First-principles data

amorphous Al2O3 with 7.2 F per nm², surface O atom (bonded to 2 Al, and to Si of the adsorbate; 1.9 Å below the adsorbate-free surface's top heavy atom) beside reacted SiHCl3 (split into Cl2HSi (on O) and Cl (on Al)), coverage 0.90 per nm²; r2SCAN+rVV10 (remark: one small patch, and a learned potential made the glass; the surface is metastable, as it has a lower form; other products may be lower); smallest bond length d(O–Al) 1.88 Å; longest O–Al bond length 2.04 Å; O–Si bond length to the adsorbate 1.67 Å